* CdAl2O4 (space group Imma): MACE-MPA-0 (machine-learned potential) mean atomic volume 10.9 Å3/atom